Crystal & Symmetry & Method & Palladium electric field gradient (V_zz) [×10²¹ V/m²] & Pd quadrupolar asymmetry parameter η_Q & Magnitude of e²qQ/h at the Pd site [MHz] & Position of the highest-frequency peak in the palladium NQR spectrum [MHz] & Germanium electric field gradient (V_zz) [×10²¹ V/m²] & Ge quadrupolar asymmetry parameter η_Q \\
\hline
Mn3Pd4Ge & I4/mmm & DFT (r2SCAN) & -4.64 & 0.78 & 74.0 & 20.3 & 0.93 & 0.00 \\